First-principles data

compound; space group; theory; result
Ca2SeAt2; R-3m; HSE; calculated band gap 3.26 eV
Sc8CAs3Se4; #166; r²SCAN; states at the Fermi level 0.39 per eV per atom
AlTaO4; #65; r²SCAN; "electron density of states mass 1.3 m_e; effective density of conduction states at 300 K 3.7e+19 per cm³; distance to the next conduction band 2.11 eV; hole mass 1.7 m_e; hole density of states mass 1.7 m_e; effective density of valence states at 300 K 5.5e+19 per cm³"
Y5TaRu6; Immm; r²SCAN; "elastic constant (C44) 49.1 GPa; elastic constant (C55) 84.9 GPa; elastic constant (C66) 47.2 GPa"
CaNiAsH2; P63/mmc; r²SCAN; "states at the Fermi level per eV per atom of its element (Ca 3d) 0.13; states at the Fermi level per eV per atom of its element (Ni 3d) 0.37; states at the Fermi level per eV per atom of its element (As 4s) 0.015; states at the Fermi level per eV per atom of its element (As 4p) 0.39; states at the Fermi level per eV per atom of its element (H 1s) 0.033"
Pd6CuAl5; Immm; r²SCAN; "electrons per atom (filled shells, Pd 4d) 9.4; band centre from the Fermi level (filled shells, Pd 4d) -3.97 eV; electrons per atom (filled shells, Cu 3d) 9.8; band centre from the Fermi level (filled shells, Cu 3d) -2.52 eV; electrons per atom (filled shells, Al 3p) 2.2; band centre from the Fermi level (filled shells, Al 3p) -4.24 eV"
C13H12BrN3O4; Cc; r2SCAN+rVV10; "hole mass (at 8° from c) 6.4 m_e; hole mass (along b) 23 m_e; hole mass (at 8° from the normal to the bc plane) 28 m_e"
PaHfMoO6; P-31c; r2SCAN+U; net magnetic moment 0.00 μB per atom
ZnPd2Se3; #164; HSE; calculated band gap 0.00 eV
ZnGaBi; #216; r²SCAN; calculated band gap with spin-orbit coupling 0.00 eV
La6CN3F2; #12; r²SCAN; formation energy -1.85 eV per atom
Mg2AgAl; #63; r²SCAN; "mean Bader charge (Mg) 1.50 e; mean Bader charge (Ag) -2.59 e; mean Bader charge (Al) -0.42 e"